First-principles data

Formula, Symmetry, System, Theory, Remark, Result, experimental value
"Y–Au pair (neutral atoms, isolated)", -, "lowest-energy state found, ratio of the interatomic potential to the unscreened nuclear repulsion", scalar-relativistic r2SCAN, not checked against measurements, screening function χ at an internuclear separation of 0.8 Å 0.0121; screening function χ at an internuclear separation of 0.9 Å 0.00825; screening function χ at an internuclear separation of 1 Å 0.00564; screening function χ at an internuclear separation of 1.1 Å 0.00388; screening function χ at an internuclear separation of 1.2 Å 0.00268; screening function χ at an internuclear separation of 1.3 Å 0.00185, -
α-GaN, -, "Ga vacancy complexed with B at the Ga position, charge -1, spin 1, about C1 symmetry, nucleus: N with 1 B at 1.60 Å and 2 Ga at 1.99 to 2.00 Å, with the most spin", HSE, -, nitrogen-14 hyperfine interaction tensor eigenvalue closest to zero -1.04 MHz; ¹⁴N HFC principal value Aii (second largest in magnitude) -1.67 MHz; largest-magnitude principal component of the nitrogen-14 hyperfine interaction 57.8 MHz; part of the ¹⁴N hyperfine constant a_iso due to core-electron spin polarization -20.2 MHz, -
reactant complex of the gas-phase protolysis Cu(Me-amd) + HCOOH → Cu(HCOO) + HMe-amd, -, "singlet; HMe-amd: N,N'-dimethylacetamidine, Me-amd: N,N'-dimethylacetamidinate", ωB97X-D3(BJ), -, relative entropy at 298 K and 1 bar (vs. separated reactants) -178.9 J/(mol K); sum of Hirshfeld atomic charges Σq over the fragment from reactant 1 -0.14 e, -
α-cristobalite SiO2 (101) with silanol number αOH = 4.9 nm⁻² (single silanols), -, "C atom (in C4H11HfO3; bonded to 3 H and C; one of 2 alike) of the adsorbed product of the step O-Hf(OEt)3* + H2O → O-Hf(OH)(OEt)2* + EtOH (earlier: Hf(OEt)4 monomer binds at O-H and loses OEt as EtOH), adsorbed at an areal density of 0.61/nm²", r2SCAN on r2SCAN+rVV10 geometries, the product may have lower forms, "Bader effective charge of carbon in the ground state 0.04 e; Bader atomic charge q(C) in the core-hole final state, hole charge counted -1.11 e; number of electrons gained by the adsorbate on core-hole formation from Bader analysis, which overestimates the charge transfer 0.05", -
H3PO4-promoted aqueous-phase hydrolysis of the Ge-Si linkage in the GeH2(SiH3)-SiH3 cluster representing SiGe, -, "direct reaction in 1 M etchant without forming an adduct, 3 extra explicit solvent waters", r2SCAN-D4/SMD//B3LYP-D4, this method missed its lab check; the change with temperature is unreliable; ωB97M-V's barriers for Ge and SiGe are far above those from measured etch rates, log10 of the Eyring rate constant per bond (s⁻¹) at 80 °C and 1 M etchant -17.6; log10 of the Eyring rate constant per bond (s⁻¹) at 160 °C and 1 M etchant -13.7, -
"aqueous-phase rupture of the Si–O linkage in Si(OH)3-OSi(OH)3, a cluster mimicking SiO2, by a pair of HF molecules", -, "3 extra explicit H2O, [preassociated etchant] = 1 M, associative mechanism", r2SCAN-D4/SMD//B3LYP-D4, this method missed its lab check, "Gibbs free energy of the reactant complex relative to the separated reactants at 25 °C 7.9 kJ mol⁻¹; ΔG_TS1 relative to the sum of the isolated reactants (Si–F bond making, T = 25 °C) 42.7 kJ mol⁻¹; ΔG of the adduct intermediate with respect to the separate reactants at 25 °C 24.9 kJ mol⁻¹; free energy at 25 °C of the transition state TS2 for Si–O cleavage with 2-fold H transfer relative to the reactants at infinite separation 34.9 kJ mol⁻¹; relative Gibbs energy of the post-reaction complex (25 °C, separated reactants as zero) -0.1 kJ mol⁻¹", -
"Mo/o-Hf0.5Zr0.5O2/Mo stack in short circuit ((001)-oriented Pca2_1 film, (110)-oriented metal)", -, "8 cation planes thick, ordered alloy, bcc Mo strained to fit the film, abrupt single-domain model, polarization counted from cubic fluorite, with 1/2 O removed and 1/2 N added for each outermost cation at its top interface, polarized away from the top interface", PBEsol on r2SCAN+rVV10 geometries, not checked against measurements; includes any change in the interface's reconstruction, "energy change from the stoichiometric interface (relative to O2 and N2 at 0 K, uncorrected) 2.07 eV per O replaced", -
TaC, Fm-3m, "Ru at the Ta position, element-rich limits at μi = μi(pure element) or where a vacancy formation energy reaches zero, other compounds neglected", optB86b-vdW on r2SCAN geometries, not checked against measurements, dissolution energy of Ru from bulk Ru (Ta-rich) 2.42 eV; dissolution energy of Ru from bulk Ru (C-rich) 1.82 eV, -
"Ca–Mo pair (neutral atoms, isolated)", -, "lowest-lying state found, unrestricted orbitals", scalar-relativistic r2SCAN, -, mean-square total spin ⟨S²⟩ at a distance of 2 Å 6.21; mean-square total spin ⟨S²⟩ at a distance of 2.2 Å 6.42; mean-square total spin ⟨S²⟩ at a distance of 2.4 Å 6.54; mean-square total spin ⟨S²⟩ at a distance of 2.6 Å 12.03; mean-square total spin ⟨S²⟩ at a distance of 2.8 Å 12.03, -
"3-hexyne adsorbed on hydroxylated monoclinic HfO2(-111), with 2.3 terminal OH and 2.3 bridging OH per nm²", -, "not dissociated, surface concentration 0.76E14 cm-2", r2SCAN+rVV10, -, "Bader charge on the adsorbate (net, positive for electron loss) 0.03 e; change in vacuum level on adsorption -0.36 eV", -
NaNbO3, Cc, -, DD-PBE0 on r2SCAN+rVV10 geometries, functionals give different space groups, calculated band gap 4.5 eV, "NaNbO3 (perovskite, Pbcm): band gap 3.3 eV"
amorphous Al2O3 with 7.2 OH/nm², -, "reaction O-H* + MoO2Cl2 → O-MoO2Cl* + HCl at a full inhibitor layer of dichlorodimethylsilane (bound by SiMe2Cl2 + H* → SiC2H6Cl* + HCl; 3.6 per nm²), less one molecule per cell,, 1.11 nm² slab cell, gas phase at 10 Pa", transition-state theory on HSE06-D3(BJ)//r2SCAN+rVV10, not checked against measurements; one patch of a glass that a learned potential made; the slab has a lower form; with estimated vibrations, "Arrhenius activation energy of the surface reaction starting from the adsorbed state at 400 °C 1.30 eV; log10 k_fwd (k_fwd in s⁻¹, adsorbed reactant) at 400 °C 1.7; lg(k_rev/s⁻¹), T = 400 °C 10.6; lg of the reactive collision probability at the surface at 400 °C -9.6", -
"free-standing HfO2 slab (parent phase: tetragonal P42/nmc, orientation: (101), cation layers: 6)", -, "hkl for a 3.6 × 3.6 × 5.2 Å cell, adsorbate-free, 2 Hf → Gd substitution + 1 O vacancy per 45 Å² cell, Gd in cation layer 1 from the surface", LDA on r2SCAN+rVV10 geometries, the same calculation in r2SCAN+rVV10 missed its lab check; the doped film is only metastable; the doped film is only metastable with the dopants in the middle, segregation energy E_seg relative to the centre of the film (negative if favourable) -0.691 eV per Gd, -
one Fe atom on free-standing monolayer GaS with one S vacancy in the upper face, -, at the transition state for passing through, r2SCAN+rVV10, -, E_def of the sheet 1.10 eV, -
"H-covered GaN(0001), with one Al atom in the nearest like top site that isn't bonded to the site", -, "reaction H* + H* → H2(g) (recombinative desorption) at two neighbouring top atoms (Ga-H and Ga-H), three-quarters of the surface atoms H-terminated, A = 1.05 nm² per cell", transition-state theory on RPBE//r2SCAN+rVV10, r2SCAN+rVV10 missed its lab check on barriers, base-10 logarithm of the barrier-crossing rate constant in s⁻¹ at 700 °C 2.6; base-10 logarithm of the barrier-crossing rate constant in s⁻¹ at 900 °C 4.6; base-10 logarithm of the barrier-crossing rate constant in s⁻¹ at 1100 °C 6.1, -
MoOCl4 adsorbed on bare C54-TiSi2(001), -, "coverage 0.64 per nm², reacted: split into MoCl2 (on Si and Ti), O (on Si and Ti) and 2 × Cl (on Ti), 1 Mo-O and 2 Mo-Cl bonds opened", rev-vdW-DF2, "not checked against measurements; the thin slab distorts; the surface is metastable, as it has a lower form; other products may be lower", "ΔE_ads, reactive, from the gas phase (exothermic < 0) -7.20 eV", -
"process e⁻ + RhBr(CO) → RhBr⁻ + CO (DEA, gas phase)", -, -, B2GP-PLYP-D3(BJ)//ωB97X-D3(BJ), not checked against measurements, reaction threshold energy from thermochemistry at 0 K 0.27 eV, -
the reaction Mo(NH3)(CO)* → Mo(NH3)* + CO* on Mo/N-terminated β-Mo2N(001), -, -, r2SCAN+rVV10//rev-vdW-DF2, this method puts whole depositions too far uphill, ΔEr (each adsorbed species calculated separately) 0.31 eV, -
bare anatase TiO2(101), -, "O atom (in MoO2; bonded to Mo, and to Ti of the surface) of the adsorbed product of the step MoO2Cl* → MoO2* + Cl* (earlier: MoO2Cl2 dissociates at its bond to Cl), coverage 0.86 per nm²", PBEsol ΔSCF on r2SCAN+rVV10 geometries, "its lab check passed, but had no case like this; the product may have lower forms", "O 1s binding energy (referenced to the vacuum level of the adsorbate-free surface, calibrated to one measured line) 535.93 eV; O 1s binding energy shift relative to the substrate peak 0.26 eV", -
the aqueous cleavage of the Si-O bond of Si(OH)3-OAl(OH)3⁻ (a cluster model of a silicate of Al) by HF with H3O⁺, -, "3 further explicit waters, etchant at 1 mol/L, its parts already together, associative path", r2SCAN-D4/SMD//B3LYP-D4, "this method missed its lab check; the change with temperature is unreliable; the metal has fewer neighbors than in many solids, so may react far more easily than its film; the metal may hold too few waters; forms with a further bridge, which can be much lower, were left out", common logarithm of the transition-state theory (TST) rate per bond per second with 1 molar pre-associated etchant at 80 °C 4.9, -
"InGaZnO4 (amorphous, low density, 5.24 g/cm³)", -, "Zn atom (bonded to 4 O at 1.85 to 2.15 Å), melt-quench model no. 4, without defects", r²SCAN, such values missed their lab check; a learned potential made the glass, ⁶⁷Zn NQCC (C_Q) -33.5 MHz; ηQ 0.58, -
beta-Si3N4, P63/m, "O on N's site next to P on Si's site, charge +1, spin 1/2, on the N site with 3 Si at a mean 1.73 Å, about Cs symmetry, nucleus: P with 3 N at 1.65 to 1.66 Å, part of the defect and with the most spin", HSE, this charge is never the stable one; the isotropic part lacks core polarization, ³¹P A-tensor principal component of least magnitude 1864 MHz; intermediate-magnitude principal value of the ³¹P hyperfine tensor 1869 MHz; ³¹P principal hyperfine coupling constant (largest in magnitude) 2398 MHz, -
adsorbed C atom on Si-terminated t-MoSi2(112), -, -, rev-vdW-DF2, the surface itself rearranges, Bader charge on the adsorbate (net) -1.96 e; work function change upon adsorption at one adsorbate per 1.24 nm² 0.09 eV; harmonic ν_max of the adsorbate 815 cm⁻¹, -
(2×1) phase of Br-covered Ge(001), -, "reaction H(g) + Br* → HBr(g) (abstraction by a radical) at a surface Ge atom, surface cell area 2.56 nm²", HSE06-D3(BJ)//r2SCAN+rVV10 with a CCSD(T) cluster correction, not checked against measurements, "energy of adsorption before reaction, with negative values for bound states -0.03 eV; reaction energy from separated reactants to separated products -0.70 eV; product-complex energy relative to the separated reactants (products adsorbed, not yet desorbed) -1.02 eV; E_des of the gaseous product 0.32 eV", -
bare TiN(100), -, "reaction [C5H7O2]* + Ru(C6H6)(chd) → [C5H7O2]Ru(C6H6)* + chd (Ru(C6H6)(chd) = (benzene)(1,3-cyclohexadiene)ruthenium) at a full inhibitor layer of acetylacetone (enol) (bound by Hacac → C5H7O2* + ½ H2; 3.4 per nm²), less one molecule per cell,, 1.78 nm² cell", optB88-vdW//r2SCAN+rVV10, not checked against measurements; a spectator ligand has slipped on or left its metal; the separated products may be too high, reaction energy from the separated reactants to the separated products 1.98 eV, -
HfZrO4, Pc, "Ga at the Hf position, polar orthorhombic phase, Hf and Zr in alternate (001) planes, charge -2, spin 1/2, about C1 symmetry, nucleus: Zr with 7 O at 2.01 to 2.29 Å, 3.46 Å from the atom with the most spin", HSE, this charge is never the stable one; the isotropic part is numerically unsure by about 3 MHz; the isotropic part lacks core polarization, smallest-magnitude principal value of the ⁹¹Zr hyperfine tensor -2.77 MHz; ⁹¹Zr hyperfine interaction tensor eigenvalue of second-largest magnitude -3.48 MHz; largest-magnitude principal value of the ⁹¹Zr hyperfine tensor -4.95 MHz, -
gas-phase dissociative ionization e⁻ + SiH2(NMe2)2 → SiH2(NMe2)⁺ + NMe2 + 2 e⁻, -, -, PBE0-D3(BJ)//ωB97X-D3(BJ), not checked against measurements, reaction threshold energy from thermochemistry at 0 K 10.12 eV, -
the reaction MoO2(acac)2(g) + Zn(C2H5)2(g) → Mo(s) + Zn(g) + CHCCCH(g) + 2 C2H4(g) + 6 CO(g) + 7 H2(g), -, acac: acetylacetonate, optB88-vdW//rev-vdW-DF2, "this method missed its lab check, putting depositions too far uphill", ZPE-uncorrected reaction energy (electronic energies only) 16.85 eV; Gibbs free energy of reaction at 200 °C and 1 bar partial pressure of each gas 4.78 eV; Gibbs free energy of reaction at 300 °C and 1 bar partial pressure of each gas 2.69 eV; Gibbs free energy of reaction at 400 °C and 1 bar partial pressure of each gas 0.59 eV, -
Pt at the Cu(111)/bcc Ta(110) coincidence interface, -, "1 solute per 0.78 nm², 14:10 surface unit cell match, twist angle 10.2°, Ta strain 3.1% and -2.7%", RPBE, "the same calculation in r2SCAN missed its lab check; an idealized interface, with no sites tried inside the Ta; the conductor would break within itself first", "free-surface minus interface segregation energy per solute atom (Rice-Wang, negative = embrittling), with the solute on the Cu fracture surface 0.60 eV", -
CHC(O)CHCCHC* dissociation into CCHCCHCO* and CH* on Ru(0001), -, -, optB88-vdW//rev-vdW-DF2, the same calculation in rev-vdW-DF2 missed its lab check, transition-state energy relative to the adsorbed reactant 0.30 eV, -
Si(100)-2×1 with the dangling bond of every dimer atom saturated by one Cl, -, "etch step (*Si)2(*SiCl)SiCl + NH3(g) → (*Si)2(*SiCl)Si(NH2) + HCl(g) (NH3 replacing Cl), 1.18 nm² supercell", HSE06-D3(BJ)//r2SCAN+rVV10, "its k-points omit Γ, so the gap may be too wide; the saddle covers only a later part of the step", "calculated gap between the highest occupied and lowest unoccupied levels of the thin slab at the TS, including surface states 1.96 eV", -
"initially bare W(110), then modified (added O: 3.5 per nm²)", -, "recoil ejection of O from the surface, kick along the outward normal to the O atom, which has 3 O-W bonds to the surface and is outermost, 0.85 nm² cell at 0 K, one trajectory after a recoil of 7.79 eV", r2SCAN molecular dynamics, -, "highest force resisting the escape of O from the surface 5.43 eV/Å; oxygen height increase Δh at peak force 0.71 angstrom; θ_exit (from the surface normal, as the O comes clear) 4 deg; lateral kinetic energy of the O atom as it clears the surface 0.00 eV; slab KE as O clears the surface 0.16 eV; largest slab-atom displacement at the moment the ejected O comes clear 0.12 angstrom", -